Simulation summary

* breaking of the Mo-O bond in a cluster model of MoO₃, MoO₂(OH)-OMoO₂OH, on reaction with OH⁻ in the aqueous phase, no further explicit waters, etchant at 1 mol/L, hydrolysis: ωB97M-V/C-PCM//B3LYP-D4 (remark: this method missed its lab check; includes the metal's uptake of water; the metal may hold too few waters; with so few waters the separated reactants lie too high, so the etchant seems too reactive; forms with a further bridge, which can be much lower, were left out) relative Gibbs energy of the pre-reactive complex (25 °C, separated reactants as zero) -184.0 kJ mol⁻¹, free energy change from the separate reactants to the Mo-O bond-breaking transition state at 25 °C -173.9 kJ mol⁻¹, ΔG of the product complex vs. separated reactants (25 °C) -157.4 kJ mol⁻¹
* grain boundary diffusion of Ti in bcc W along the Σ3(111)[1-10] symmetric tilt boundary: RPBE (remark: the same calculation in r2SCAN missed its lab check) Q ∥ [1-10] (incl. any defect formation) 2.40 eV, Q ∥ [11-2] (incl. any defect formation) 2.40 eV, activation energy in the easiest direction minus the bulk value -2.58 eV, minimum Q_gb plus segregation energy, relative to lattice diffusion -2.47 eV
* GaP (F-43m) with Si on 6.25% of the P sites (1.5×10²¹ cm⁻³), periodic array of neutral dopants, at the undoped r2SCAN lattice, no spin-orbit coupling: TASK on r2SCAN geometries (remark: not checked against measurements; the mass is rough, as the band is strongly mixed) Fermi velocity relative to that of the undoped band, corrected for supercell zone folding 1.02
* 4H-carborundum (space group P6₃mc), pair made of interstitial carbon and a vanadium substitutional on silicon, 4H polytype, charge +3, Cs symmetry: HSE06 at r2SCAN's lattice average distance between the defect C atom and 2 neighboring C atoms 1.407 Å
* a single Pb adatom on Ta(110): transition-state theory on RPBE with r2SCAN+rVV10's prefactor (remark: the same calculation in r2SCAN+rVV10 missed its lab check on barriers) site-to-site jump frequency per path along the easiest direction at 25 °C 9.3e+09 s⁻¹, site-to-site jump frequency per path along the easiest direction at 100 °C 2.2e+10 s⁻¹
* ferroelectric orthorhombic hafnium(IV) oxide, Oᵢ–Ti(Hf) pair, charge -1, spin 1/2, about C1 symmetry, nucleus: Hf with 7 O at 2.06 to 2.23 Å, 2.06 Å from the atom with the most spin: DD-PBE0 on HSE06 geometries (remark: this charge is never the stable one; the electron may be partly the host's own; the isotropic part lacks core polarization) isotropic component of the ¹⁷⁷Hf hyperfine tensor -9.46 MHz, ¹⁷⁷Hf anisotropic hyperfine parameter b (A∥ = a + 2b) -0.40 MHz
* amorphous In-Zn mixed oxide with a molar In-to-Zn ratio of 1:2, O atom (bonded to 1 In and 3 Zn; 3.19 Å from the defect) at interstitial H (charge -1; as a hydroxyl; nearest metals Zn at 2.4 Å, Zn at 2.5 Å, In at 2.9 Å, Zn at 3.0 Å and In at 3.1 Å): r2SCAN (remark: such values missed their lab check; a learned potential made the glass; it may ionize in a larger cell; metals trap two of the electrons, and in HSE06 such forms are almost never as stable as charge +1; includes a lasting rearrangement of the glass) ¹⁷O quadrupolar coupling constant C_Q -2.64 MHz, quadrupole asymmetry parameter η 0.56
* Al(CH₃)₂(a) → Al(CH₃)(a) + CH₃(a) on the cobalt (0001) surface: r2SCAN+rVV10//rev-vdW-DF2 (remark: this method puts whole depositions too far uphill) reaction energy for separately adsorbed reactants and products -0.53 eV
* the reaction (Cp)* → cyclo[CCHCHCHCH]* + H* on Si-terminated MnP-type RhSi(011) (axes b < a < c) precovered with 12.6 Si per nm², 1.58 nm² cell: RPBE//rev-vdW-DF2 (remark: the barrier may be too high, as the path starts above the reactants' lowest state; the surface itself rearranges; the search may have missed a lower arrangement of the layer; the clean surface was searched harder than the layer) ΔE_a,app (covered − clean), with gas-phase reference states 0.13 eV
* the gas-phase abstraction Si(CH3)4 + CH3 → Si(CH2)(CH3)3 + CH4: r2SCAN-D4//ωB97X-D3(BJ) ΔH_r(T = 298 K) -14.2 kJ mol⁻¹
* zinc-blende gallium monoarsenide, Hᵢ–As(Ga) pair, net spin 1 μB at charge 0 and 0 μB at charge -1: r2SCAN (remark: one charge is never the lowest (negative U); such energies were too low in their lab check) vertical electron photoionization energy of the defect in charge state -1 0.20 eV, photon energy of vertical emission on hole capture at charge -1, if radiative 0.76 eV, vertical photoionisation energy for hole release from charge state 0 0.94 eV
* hydroxylated bixbyite In₂O₃(111) surface with 3.4 bridging OH groups per nm², Mg atom (in C5H5Mg; bonded to 5 C, and to 2 O of the surface) of the adsorbed product of the step O-H* + MgCp2 → O-Mg(C5H5)* + CpH, coverage 0.56 per nm²: PBEsol ΔSCF on r2SCAN+rVV10 geometries (remark: its lab check passed, but had no case like this; its calibration, in a metal, may not carry over; the product may have lower forms) binding energy E_b of the magnesium 2p3/2 level with respect to the vacuum level of the surface without adsorbates (calibrated to one measured line) 54.46 eV
* an O vacancy with added NH near the interface of amorphous SiO2 on monolayer MoS2, 1.8 Å into the amorphous SiO2 from interface 1: HSE06+D3(BJ) (remark: one site in one model; includes a wider rearrangement of the stack; not checked against measurements) binding energy (positive if bound) relative to a free NH radical (Fermi level at the VBM of monolayer MoS2) 5.92 eV
* S diffusion along the coincidence interface of Mo(110) with Ti-terminated TiN(111), matched at 14:13 surface cells, rotated by 0.8°, TiN strained by 0.2% and -2.7%: r2SCAN (remark: this method missed its lab check; an idealized interface) migration activation energy E_m of interstitial(cy) S parallel to [-111] 2.45 eV, migration activation energy E_m of interstitial(cy) S parallel to [1-12] 2.45 eV
* oxygen vacancy with 2 incorporated hydrogen atoms near the interface of amorphous HfO₂ on amorphous InGaZn₄O₇, 2.7 Å into the amorphous InGaZn4O7 from interface 1: r2SCAN (remark: one site in one model; includes a wider rearrangement of the stack; an unsure charge correction; a lower structure may be missing; the passivant doesn't stay bonded at the defect; binding against interstitial H probably comes from the glass's unlike sites, not an attraction; not checked against measurements) dissociation energy into 2 separate interstitial H atoms 5.8 Å into amorphous InGaZn₄O₇ (positive if bound), Fermi level at midgap in amorphous InGaZn₄O₇ 0.96 eV
* 2H-MoSe2 (P63/mmc) with Sb on 6.25% of the Se sites (2.0×10²¹ cm⁻³), bulk layered crystal, periodic array of neutral dopants, at the undoped r2SCAN+rVV10 lattice, no spin-orbit coupling: HSE06 on r2SCAN+rVV10 geometries (remark: this method missed its lab check) optical mass m_opt of the pristine host in the rigid-band approximation (RBA) at equivalent hole doping 0.971 m_0, unscreened ħω_p (undoped host, rigid bands, same hole concentration) 1.69 eV
* Ni at the coincidence interface of Rh(111) with N-terminated WC-type TaN(0001), one solute atom per 1.00 nm², matched at 16:13 surface cells, rotated by 13.9°, TaN strained by 1.5% and 1.5%: RPBE (remark: the same calculation in r2SCAN missed its lab check; an idealized interface, with no sites tried inside the TaN; the fracture surfaces are metastable) solute-induced change in the work of separation per solute atom in the Rice-Wang model, solute on the Rh side after fracture (negative = embrittling) 0.30 eV
* amorphous Ga-Zn mixed oxide with a molar Ga-to-Zn ratio of 5:1, Ga atom (with a share of the trapped electrons; neighbours O at 1.84, 1.91 and 1.95 Å; nearest metal Ga at 2.39 Å; 2.47 Å from the defect) at interstitial H (charge -1; as a hydroxyl; nearest metals Ga at 2.3 Å, Ga at 2.5 Å, Ga at 2.6 Å, Zn at 2.7 Å and Ga at 2.9 Å): r2SCAN (remark: a learned potential made the glass; metals trap two of the electrons) Δn_s in the atomic sphere relative to the same atom without the defect 0.17
* bare Ru(0001) surface, band of the bend of CH bonded to two C and two Ru (mixed with the bend of CH bonded to two C and Ru; the highest in wavenumber of 3 such; one mode per cell) at the reacting site after the step RuCp2 → C10H9Ru* + H* (RuCp2 dissociates at a C-H bond of a ring), 1.0 nm² cell: rev-vdW-DF2 (remark: such values missed their lab check in r2SCAN+rVV10; the product may have lower forms) harmonic normal-mode frequency 1214 1/cm
* H-terminated Si(111) (one H per surface Si atom), ordered monolayer of the alkene C9H10 (Si-H* + R-CH=CH2 → Si-CH2CH2R*, R = benzyl), 5.21 molecules per nm², 2 per cell: BEEF-vdW on rev-vdW-DF2 geometries (remark: this kind of calculation missed its lab check; such changes were mostly too negative) work function shift relative to the uncoated surface, from the vacuum potential step in the absence of band bending -0.76 eV
* reaction of WCl₄I with HI to form WCl₃I₂ and HCl in the gas phase: transition-state theory with Eckart tunneling on r2SCAN-D4//ωB97X-D3(BJ) (remark: the same calculation in ωB97M-V missed its lab check on rates; strong spin-orbit coupling is left out) log10 of the high-pressure-limit rate constant (cm³ molecule⁻¹ s⁻¹) at 100 °C -15.1, log10 of the high-pressure-limit rate constant (cm³ molecule⁻¹ s⁻¹) at 200 °C -14.8, log10 of the high-pressure-limit rate constant (cm³ molecule⁻¹ s⁻¹) at 300 °C -14.6, log10 of the high-pressure-limit rate constant (cm³ molecule⁻¹ s⁻¹) at 400 °C -14.4
* the aqueous cleavage of the Ge-O bond of Ge(GeH3)3-OH (a cluster model of germanium) by F⁻, 3 further explicit waters, etchant at 1 mol/L, an alternative to the lowest path found, associative path: LC-ωPBE-D3(BJ)/SMD//B3LYP-D4 (remark: this method missed its lab check; rough, as a constrained structure stands in for a saddle) effective activation Gibbs energy at 25 °C (maximum rise above the lowest preceding minimum, reactants included) 93.7 kJ mol⁻¹
* wurtzite beryllium monoxide (space group P6₃mc), B(Be)–B(Be) pair, charge -2, atom: O with 1 B at 1.40 Å and 2 Be at 1.54 to 1.58 Å, 1.4 Å from the defect: PBEsol ΔSCF on r2SCAN geometries (remark: such values missed their lab check) ΔE_B(O 1s) relative to the perfect crystal -2.04 eV
* vanadium(IV) carbide (VC) (space group Fm-3m), in tension along [100], other stresses relaxed: r2SCAN ε_trans along [010] at ε_axial = +1% -0.2 %, ε_trans along [010] at ε_axial = +2.5% -0.4 %
* alpha-aluminum(III) oxide (space group R-3c), Pt(Al) center, charge 0, spin 1/2, about C1 symmetry, nucleus: O with 3 Al at 1.86 to 2.04 Å and 1 Pt at 2.03 Å, 2.03 Å from the atom with the most spin: r2SCAN on HSE06 geometries (remark: in a test radical the isotropic part was over 25% off the all-electron value) ¹⁷O isotropic hyperfine coupling constant -17.4 MHz, anisotropic part b of the ¹⁷O hyperfine interaction (A∥ = a_iso + 2b) -3.83 MHz
* cubic boron monoarsenide (space group F-43m), C(As)–Be(B) pair, in its lowest form at each charge: DD-r2SCAN (remark: not checked against measurements) P_min (q = 0), lowest principal value of the elastic dipole tensor P_ij (P > 0 for expansion) -12.9 eV, second-largest principal component of the elastic dipole tensor for charge state 0 (positive if the defect expands the lattice) -6.6 eV, highest principal component of the elastic dipole tensor, P_max (charge state 0, positive for expansion of the host) -6.6 eV
* dissociation of adsorbed H₂O into OH* and H* on Ir(111) bearing 1.9 hexafluoroacetylacetonate per nm², 1.61 nm² cell, hfac: hexafluoroacetylacetonate: harmonic transition-state theory on r2SCAN+rVV10//rev-vdW-DF2 (remark: the same calculation in rev-vdW-DF2 missed its lab check on clean surfaces' barriers; the layer rearranges into a higher form than its reference, and a lower one may exist; any barrier to entering the layer is left out) common logarithm of the reaction probability per surface collision from the gas phase at 300 °C, layer blocking not included -2.5
* α-cristobalite SiO₂(101) surface with 4.9 single silanol groups per nm², band of the symmetric N-C stretch of CH3 bonded to N (mixed with the rock of CH3 bonded to N; Si-N stretch of N bonded to two C and Si; the higher in wavenumber of 2 such; one mode per cell) at the reacting site after the step Hf-O-H* + SiH(NMe2)3 → Hf-O-SiH(NMe2)2* + HNMe2 (earlier: HfCl4 binds at O-H and loses Cl as HCl, then H2O replaces the grafted group's Cl with OH, releasing HCl (three times)), 1.6 nm² cell: PBEsol (remark: the product may have lower forms) avg. bond length (stretching bonds) 1.448 Å
* pristine Pd(111), surface Pd atom (bonded to 9 Pd, and to C of the adsorbate; 0.2 Å above the adsorbate-free surface's top heavy atom; one of 2 alike) beside reacted GaMe3 (split into CH3Ga (on Pd) and 2 × CH3 (on Pd)), coverage 0.95 per nm²: r2SCAN+rVV10 (remark: other products may be lower) shortest Pd–Pd bond length 2.74 Å, longest Pd–Pd bond length 2.87 Å, Pd–C bond length to the adsorbate 2.04 Å
* Rh(CH₂CHCH₂)(CO)₂* → Rh(CH₂CHCH₂)(CO)* + CO* on CH₂CHCH₂/Rh(211) (CH₂CHCH₂ precoverage = 1.9 nm⁻²), 1.07 nm² cell: r2SCAN+rVV10//rev-vdW-DF2 (remark: the same calculation in rev-vdW-DF2 missed its lab check on clean surfaces' barriers; the layer rearranges into a higher form than its reference, and a lower one may exist; the slab's lower magnetic state isn't used) E_a from the adsorbed reactant 0.24 eV, TS energy vs. gas-phase reactant -3.85 eV, ΔE_a,app (covered − clean), with gas-phase reference states 0.92 eV
* gaseous Ta(OH)2, name: dihydroxotantalum: binary-encounter-Bethe (BEB) theory on Hartree-Fock orbitals with an ωB97M-V threshold (remark: not checked against measurements; a ground state's spin is unsure) electron-impact TICS at 8 eV 0.184 Å²
* antipolar orthorhombic ZrO₂ (space group Pbca) in which aluminum substitutes for 3.12% of the cations and chlorine for 1.56% of the anions, stress-free, one quasi-random Zr31AlO63Cl cell: r2SCAN+rVV10 (remark: not checked against measurements) relative energy (polar Pca2_1 phase = 0) -2.4 meV per formula unit